Formula  Symmetry  System  Theory  Remark  Electron affinity [eV]  lab value
GaAl2PAs2  Imm2  (010) surface, t_film = 6.0 Å  HSE06@PBE  -  4.64  -
Ta2O5  Cmmm  (110) surface, 3.7 Å film  HSE06@PBE  -  3.34  Ta2O5 (phase not stated): electron affinity 3.3 eV
Li2TaNbO6  Amm2  (010) surface, 10.0 Å film  PBE  -  4.53  -
w-boron nitride  P63mc  (10-10) surface, t_film = 6.6 Å  PBE  -  1.32  BN (cubic, F-43m): electron affinity -0.3 eV
rock-salt YN  Fm-3m  (110) surface, 6.9 Å film  LDA  -  2.26  -
scheelite zirconium germanate  -  (001) surface, t_film = 10.5 Å  HSE06@PBE  -  2.91  -
W3MoS6Se2  Cm  two-dimensional crystal, layer number N = 1  PBE+D3(BJ)  doubtful  4.03  -
HgZn5Te6  Cm  (010) surface, 13.0 Å film  PBEsol  -  3.74  -
Si2N2O (disilicon dinitride oxide)  -  (110) slab, ca. 9 Å thick  PBE  -  3.03  -
ZrO2  -  (100) film, about 8 Å thick, with Se for the outermost O  LDA  -  4.85  -
CaAlAs  P3m1  (11-20) surface, t_film = 5.9 Å  r2SCAN  -  3.57  -
Pb3S2Se  P-3m1  (11-20) surface, t_film = 4.2 Å  LAK  -  2.93  -